DFT results

Crystal	Case	Functional	Remark	Shortest cell edge in the pseudocubic setting [Å]	Intermediate pseudocubic lattice parameter [Å]	Longest cell edge in the pseudocubic setting [Å]
Ga-substituted Pbca ZrO2 (antipolar orthorhombic), Ga/(all cations) = 6.25%, compensating O vacancy site fraction = 1.56%	coherent with the (111) plane of the polar phase at +1% biaxial strain, in its own most stable orientation, one SQS supercell (Zr30Ga2O63)	r2SCAN+rVV10	not checked against measurements	5.045	5.102	5.262
Zn-W co-doped m-ZrO2 (P21/c), 6.25 cat% Zn and 6.25 cat% W	fully relaxed, single Zr28Zn2W2O64 SQS	r2SCAN+rVV10	not checked against measurements	5.109	5.209	5.271
Ca/W-codoped Hf0.5Zr0.5O2 in the antipolar Pbca phase, 3.12 cation% Ca and 3.12 cation% W	fully relaxed, single Hf15Zr15CaWO64 SQS	DFT-LDA	not checked against measurements	4.970	5.021	5.193
strontium and tantalum co-doped o-Hf0.5Zr0.5O2 (Pbcn), dopant contents 6.25% Sr and 12.5% Ta of cation sites	fully relaxed, single Hf13Zr13Ta4Sr2O64 SQS	r2SCAN meta-GGA	not checked against measurements	4.963	5.236	5.710
non-polar orthorhombic (Pbcn) ZrO2 with Se on 3.12% of the anion sites	unstrained Zr32O62Se2 supercell	r2SCAN meta-GGA	not checked against measurements	5.056	5.257	5.724
Al/P-codoped Hf0.5Zr0.5O2 in the antipolar Pbca phase, 3.12 cation% Al and 3.12 cation% P	fully relaxed, single Hf15Zr15AlPO64 SQS	DFT-LDA	not checked against measurements	4.964	5.019	5.185
o-ZrO2 (Pca2₁, polar) with 1.56% of O sites vacant and uncompensated	lattice-matched to the (111) plane of the polar phase at 0% biaxial strain, in its own lowest-energy orientation, Zr32O63 supercell	r2SCAN+rVV10	not checked against measurements	5.062	5.075	5.268
antipolar orthorhombic (Pbca) ZrO2 with La on 6.25% of the cation sites and compensating vacancies on 1.56% of the O sites	clamped to the polar phase's (001) plane at +2% biaxial strain, in its own lowest orientation, one quasi-random Zr30La2O63 cell	r2SCAN meta-GGA	not checked against measurements	4.999	5.201	5.423
polar orthorhombic (Pca21) ZrO2 with Zn on 3.12% of the cation sites and compensating vacancies on 1.56% of the O sites	clamped to the polar phase's (001) plane at +2% biaxial strain, in its own lowest orientation, one quasi-random Zr31ZnO63 cell	r2SCAN meta-GGA	not checked against measurements	5.017	5.171	5.386
monoclinic (P21/c) Hf0.5Zr0.5O2 with La on 9.38% of the cation sites and V on 9.38% of the cation sites	stress-free, one quasi-random Hf13Zr13La3V3O64 cell	HSE06 hybrid DFT	not checked against measurements	5.163	5.183	5.415
monoclinic (P21/c) Hf0.5Zr0.5O2 with Sc on 3.12% of the cation sites and F on 1.56% of the anion sites	stress-free, one quasi-random Zr16Hf15ScO63F cell	HSE06 hybrid DFT	not checked against measurements	5.141	5.183	5.313
Hf0.5Zr0.5O2, orthorhombic Pbca, antipolar, V_O site fraction 1.56%, uncompensated	coherent with the (001) plane of the polar phase at +2% biaxial strain, in its own most stable orientation, one SQS supercell (Hf16Zr16O63)	DFT-LDA	not checked against measurements	4.882	5.097	5.301
tetragonal (P42/nmc) HfO2 with Se on 1.56% of the anion sites	stress-free, Hf32O63Se cell	DFT (PBEsol)	not checked against measurements; the tetragonal cell is distorted, and is tetragonal only on average	5.093	5.122	5.260
Ca/W-codoped HfO2 in the antipolar Pbca phase, 6.25 cation% Ca and 6.25 cation% W	fully relaxed, single Hf28Ca2W2O64 SQS	DFT (PBEsol)	not checked against measurements	5.000	5.058	5.217
tetragonal P42/nmc Hf0.5Zr0.5O2 with Tb substituting 18.8% of the cation sites and charge-compensating vacancies on 4.69% of the O sites	fully relaxed, single Hf13Zr13Tb6O61 SQS	DFT (PBEsol)	not checked against measurements; the tetragonal cell is distorted, and is tetragonal only on average; nearer to cubic than to tetragonal	5.126	5.135	5.136
Si-Ce co-doped m-Hf0.5Zr0.5O2 (P21/c), 3.12 cat% Si and 3.12 cat% Ce	fully relaxed, single Hf15Zr15SiCeO64 SQS	DFT (PBEsol)	not checked against measurements	5.139	5.171	5.326
Ho-substituted Pbca Hf0.5Zr0.5O2 (antipolar orthorhombic), Ho/(all cations) = 18.8%, compensating O vacancy site fraction = 4.69%	fully relaxed, single Hf13Zr13Ho6O61 SQS	r2SCAN+rVV10	not checked against measurements; the antipolar phase is strongly distorted; a more distorted form of the stress-free antipolar phase is lower	5.098	5.144	5.219
polar orthorhombic (Pca21) Hf0.5Zr0.5O2 with Zn on 3.12% of the cation sites and compensating vacancies on 1.56% of the O sites	clamped to the polar phase's (001) plane at 0% biaxial strain, in its own lowest orientation, one quasi-random Zr16Hf15ZnO63 cell	DFT-LDA	not checked against measurements	4.995	5.027	5.190
calcium and molybdenum co-doped tetragonal-phase ZrO2 (P42/nmc), at 6.25% and 6.25% of cation sites, respectively	fully relaxed, single Zr28Ca2Mo2O64 SQS	HSE06 hybrid DFT	not checked against measurements; the tetragonal cell is distorted, and is tetragonal only on average	5.095	5.128	5.202
Mg-Ta co-doped m-Hf0.5Zr0.5O2 (P21/c), 6.25 cat% Mg and 12.5 cat% Ta	fully relaxed, single Hf13Zr13Ta4Mg2O64 SQS	HSE06 hybrid DFT	not checked against measurements	5.108	5.159	5.292
antipolar orthorhombic (Pbca) HfO2 with La on 6.25% of the cation sites and H on 3.12% of the anion sites	stress-free, one quasi-random Hf30La2O62H2 cell	DFT (PBEsol)	not checked against measurements	5.024	5.082	5.239
Na-substituted Pbca ZrO2 (antipolar orthorhombic), Na/(all cations) = 6.25%, compensating O vacancy site fraction = 4.69%	fully relaxed, single Zr30Na2O61 SQS	DFT-LDA	not checked against measurements	4.982	5.081	5.200
scandium-doped HfO2 in the polar Pca2_1 phase, Sc on 6.25% of cation sites with compensating V_O on 1.56% of O sites	coherent with the (111) plane of the polar phase at -3% biaxial strain, in its own most stable orientation, one SQS supercell (Hf30Sc2O63)	DFT-LDA	not checked against measurements	4.931	4.964	5.106
Y-substituted Pbca Hf0.5Zr0.5O2 (antipolar orthorhombic), Y/(all cations) = 12.5%, compensating O vacancy site fraction = 3.12%	coherent with the (001) plane of the polar phase at +2% biaxial strain, in its own most stable orientation, one SQS supercell (Hf14Zr14Y4O62)	DFT (PBEsol)	not checked against measurements	4.992	5.174	5.350
Ba-Ta co-doped m-HfO2 (P21/c), 3.12 cat% Ba and 6.25 cat% Ta	fully relaxed, single Hf29Ta2BaO64 SQS	r2SCAN meta-GGA	not checked against measurements	5.134	5.199	5.300
antipolar orthorhombic (Pbca) HfO2 with Sr on 6.25% of the cation sites and W on 6.25% of the cation sites	stress-free, one quasi-random Hf28Sr2W2O64 cell	r2SCAN+rVV10	not checked against measurements	5.023	5.078	5.230
silicon and tin co-doped o-HfO2 (Pbcn), dopant contents 6.25% Si and 6.25% Sn of cation sites	fully relaxed, single Hf28Si2Sn2O64 SQS	r2SCAN+rVV10	not checked against measurements	4.869	5.140	5.626
antipolar Pbca ZrO2 co-doped with 12.5% Gd on the cation sublattice and 6.25% F on the anion sublattice	fully relaxed, single Zr28Gd4O60F4 SQS	r2SCAN+rVV10	not checked against measurements	5.094	5.149	5.295
polar Pca2₁ phase of Hf0.5Zr0.5O2 with 12.5 cat.% Ti	coherent with the (001) plane of the polar phase at +2% biaxial strain, in its own most stable orientation, one SQS supercell (Hf14Zr14Ti4O64)	r2SCAN meta-GGA	not checked against measurements	4.978	5.109	5.371
Ba-substituted Pbca ZrO2 (antipolar orthorhombic), Ba/(all cations) = 6.25%, compensating O vacancy site fraction = 3.12%	coherent with the (001) plane of the polar phase at -2% biaxial strain, in its own most stable orientation, one SQS supercell (Zr30Ba2O62)	r2SCAN meta-GGA	not checked against measurements	4.971	5.224	5.330
antipolar orthorhombic HfO2 (space group Pbca) doped with Y on 6.25% of cation sites and compensating vacancies on 1.56% of O sites, dopants filling successive adjacent cation planes stacked along the polar-phase c axis	unstrained Hf30Y2O63 supercell	r2SCAN meta-GGA	-	5.025	5.090	5.239
antipolar orthorhombic (Pbca) HfO2 with Sc on 12.5% of the cation sites and Mo on 6.25% of the cation sites	stress-free, one quasi-random Hf26Sc4Mo2O64 cell	r2SCAN meta-GGA	not checked against measurements	4.995	5.052	5.219